Compound & Symmetry & Case & Functional & Remark & Result \\
\hline
CsAg₃F₆ & Cmmm, no. 65 & - & DFT (PBEsol) & - & volume per atom 17.2 Å3/atom \\
BiNiO₃ & Pm3̄m, no. 221 & - & DFT (r2SCAN) & - & density of electronic states g(E) within roughly 0.2 eV on either side of the Fermi level 0.235 states/eV per atom; structural energy difference relative to the R3̄c form 75.86 meV/atom \\
PbHOBr & P63mc & - & HSE12 & - & calculated energy band gap 4.26 eV \\
CaAl₂As₂ & R3̄m, no. 166 & [11̄00], [112̄0] shear strain component = +1.8% & DFT (PBEsol) & doubtful: the gap is so narrow that the bands may be crossed or inverted & calculated lowest direct band-gap energy E_dir 0.863 eV \\
Ag₂CdSiSe₂Te₂ & C2, no. 5 & - & DFT (PBEsol) & - & volume per atom 27.5 Å3/atom \\
NaBBr₄ & Cmcm, no. 63 & - & DFT (r2SCAN) & - & volume per atom 30.3 Å3/atom \\
Zr₂Sn₃S₄Se₆ & P3m1, no. 156 & - & r²SCAN+D3(BJ) & doubtful & c 30.40 Å \\
Ir₈Si & I4/mmm, no. 139 & cell parameters taken from Ni₈Si & hybrid DFT (HSE06) & - & calculated energy band gap 0.00 eV \\
Rb₂CaMgSb₂ & P4̄m2, no. 115 & -0.5% uniaxial strain parallel to [001] & SCAN0 & - & calculated energy band gap 2.67 eV \\
V₄Pt₃Co & P4/mmm, no. 123 & - & SevenNet-0 (machine-learned potential) & - & formation energy per atom -0.35 eV atom⁻¹ \\
Sr₂CoGe & R3m, no. 160 & - & DFT (r2SCAN) & - & calculated density 4.123 g/cc; mean nearest-neighbor separation 2.786 Å; a-axis length 4.150 Å; c 24.85 Å; average of the 3 shortest interatomic distances from the Co site 2.396 Å \\
Cs₂CrClBr₅ & I4mm, no. 107 & FM spin arrangement & MGGAC & - & density of electronic states g(E) within roughly 0.4 eV on either side of the Fermi level 1.131 states/eV per atom; DOS spin polarization near EF 41.37 %; max. atomic spin moment ms 2.818 μ_B \\
Sr₂AsCl & R3̄m, no. 166 & - & SevenNet-l3i5 (machine-learned potential) & - & wavenumber of the lowest-lying optical phonon at the Brillouin zone centre (negative if imaginary) 69.19 cm-1 \\
Zr₆CuP₂ & P6̄2m, no. 189 & - & PET-MAD-S 1.6 (machine-learned potential) & - & wavenumber of the lowest-lying optical phonon at the Brillouin zone centre (negative if imaginary) 117.9 cm-1 \\
FeCo₃Si₂ & C2/m, no. 12 & at p = 10 GPa & HSE12s & - & density of electronic states g(E) within roughly 0.2 eV on either side of the Fermi level 0.089 states/eV per atom; DOS spin polarization near EF 99.65 %; max. atomic spin moment ms 3.423 μ_B \\
BaCuPb₂ & Cmcm, no. 63 & - & DFT (LDA) & - & density of electronic states g(E) within roughly 0.2 eV on either side of the Fermi level 0.488 states/eV per atom \\
LaYCu2O4 & P-3m1 & - & GAM & - & second-order elastic constant C33 214.6 GPa; second-order elastic constant C44 14.59 GPa; Poisson's ratio (Voigt–Reuss–Hill average) 0.358; vL (polycrystal) 5.299 km/s; polycrystalline transverse sound velocity 2.491 km/s; θD from the mean sound velocity 321.8 K \\
Cu4S & P-421c & - & DFT (PBEsol) & - & formation energy per atom 0.13 eV atom⁻¹ \\
Fr3CuAg2Bi2 & C2/m & C2/m order with 67% unlike pairs & hybrid DFT (HSE06) & - & calculated energy band gap 1.45 eV \\
Zr₂Cr₂CN₃ & Imm2, no. 44 & FM spin arrangement & TM & - & density of electronic states g(E) within roughly 0.4 eV on either side of the Fermi level 0.476 states/eV per atom; DOS spin polarization near EF 1.80 %; max. atomic spin moment ms 0.709 μ_B \\
CrC & Fm-3m & -3% biaxial strain in the (001) plane, other dimensions held & DFT (PBEsol) & without LO-TO splitting & maximum zone-center phonon frequency (no LO-TO splitting) 592 cm-1 \\
BaSn₂Te₃ & P3̄m1, no. 164 & P3m1 ordered phase, 33% dissimilar pairs & hybrid DFT (HSE06) & - & formation energy per atom -0.81 eV atom⁻¹ \\
Hf₂V₂CN₃ & Cmmm, no. 65 & - & PET-OMat-S (machine-learned potential) & - & B0 243 GPa \\
ordered Zn₀.₃₇₅Hg₀.₆₂₅S & Pm, no. 6 & cell parameters taken from Zn₃Cd₅S₈ & hybrid DFT (HSE06) & - & calculated energy band gap 1.25 eV \\